First-principles data

transition-state theory on rev-vdW-DF2//r2SCAN+rVV10 predicts that bis(ethylcyclopentadienyl)ruthenium adsorbed on a full inhibitor layer of (dimethylamino)trimethylsilane (bound by SiMe3(NMe2) → SiC5H14N* + ½ H2; 2.2 per nm²), less one molecule per cell, on bare Ru(10-10) (0.92 nm² cell, gas at 10 Pa) (remark: not checked against measurements; crowded by its periodic images; its electronic state is in doubt; r2SCAN+rVV10's magnetism here may be an artefact; with estimated vibrations) has a log10 θ<sub>eq</sub> of the intact molecule at 250 °C, neglecting reactions of -4.2.
transition-state theory on optB88-vdW//r2SCAN+rVV10 gives tricarbonyl(trimethylenemethane)ruthenium adsorbed on a full inhibitor layer of imidazole (bound by imidazole → C3H3N2* + ½ H2; 6.1 per nm²) on clean (111) facet of Cu (lateral cell area 1.48 nm², under 10 Pa of gas) (remark: not checked against measurements; with estimated vibrations) a log10 θ<sub>eq</sub> of the intact molecule at 250 °C, neglecting reactions of -9.0.
transition-state theory on optB88-vdW//r2SCAN+rVV10 gives dichlorobis(cyclopentadienyl)hafnium adsorbed on bare cubic TaN(100), distorted (1.54 nm² cell, gas at 10 Pa) (remark: not checked against measurements; a structure isn't fully relaxed; its electronic state is in doubt; the ideal slab's distortion is peculiar to this cell) a log10 θ<sub>eq</sub> of the intact molecule at 250 °C, neglecting reactions of 0.0.
transition-state theory on optB88-vdW//r2SCAN+rVV10 gives tricarbonyl(trimethylenemethane)ruthenium adsorbed on (111)-oriented TiN terminated by a full monolayer of NH instead of the next plane of nitrogen (lateral cell area 0.93 nm², under 10 Pa of gas) (remark: not checked against measurements) a log10 θ<sub>eq</sub> of the intact molecule at 250 °C, neglecting reactions of -8.3.
transition-state theory on r2SCAN+rVV10 predicts that H2O adsorbed on a full inhibitor layer of acetylacetone (enol) (bound by Hacac → C5H7O2* + ½ H2; 2.4 per nm²) on clean (111) facet of Pt (lateral cell area 1.67 nm², under 10 Pa of gas) (remark: this method missed its lab check on layers' densities and losses) has a log10 θ<sub>eq</sub> of the intact molecule at 250 °C, neglecting reactions of -7.3.
transition-state theory on optB88-vdW//r2SCAN+rVV10 predicts that MoCl5 adsorbed on a full inhibitor layer of 1-hexene (bound by BuCHCH2 → BuCHCH2*; 3.3 per nm²), less one molecule per cell, on clean (110) facet of Mo (lateral cell area 1.54 nm², under 10 Pa of gas) (remark: not checked against measurements; the inhibitors move aside, over an unknown barrier; with estimated vibrations) has a log10 θ<sub>eq</sub> of the intact molecule at 400 °C, neglecting reactions of 0.0.
transition-state theory on HSE06-D3(BJ)//r2SCAN+rVV10 gives HfCl4 adsorbed on a full inhibitor layer of butyltrihydroxysilane (bound by Si(nBu)(OH)3 + OH* → SiC4H11O3* + H2O; 4.2 per nm²), less one molecule per cell, on a-HfO<sub>2</sub> (6.7 OH/nm²) (lateral cell area 1.19 nm², under 10 Pa of gas) (remark: not checked against measurements; one patch of a glass that a learned potential made; the reference layer relaxed to a lower form; with estimated vibrations) a log10 θ<sub>eq</sub> of the intact molecule at 250 °C, neglecting reactions of 0.0.
transition-state theory on r2SCAN+rVV10 gives MoO2Cl2 adsorbed on a full inhibitor layer of (dimethylamino)dimethyl(3,3,3-trifluoropropyl)silane (bound by SiMe2(C2H4CF3)(NMe2) + H* → SiC5H10F3* + C2H7N; 1.8 per nm²) on a-Al<sub>2</sub>O<sub>3</sub> (7.2 OH/nm²) (lateral cell area 1.11 nm², under 10 Pa of gas) (remark: not checked against measurements; one patch of a glass that a learned potential made; the slab has a lower form; with estimated vibrations) a log10 θ<sub>eq</sub> of the intact molecule at 400 °C, neglecting reactions of -10.0.